{"formula": "Ba4Cu", "sg": "Pm-3m", "xc": "r2SCAN+D3(BJ)-ATM", "volume per atom [Å³ per atom]": 54.3}
{"formula": "ordered PbS0.6Te0.4", "sg": "C2/m, #12", "xc": "DFT (r2SCAN)", "ΔE_f [eV per atom]": -0.59}
{"formula": "Ba2CdH6", "sg": "P-3m1", "case": "on the lattice of Ba2MgH6", "xc": "DFT (r2SCAN)", "mean distance to the closest neighbouring atom [angstrom]": 2.178, "avg. NN distance at the Cd site (6 neighbors) [angstrom]": 2.016}
{"formula": "Ga2AlP2As", "sg": "I-4m2, #119", "xc": "DFT (PBEsol)", "remark": "without LO-TO splitting", "highest-frequency Γ mode without LO–TO splitting [cm^-1]": 431}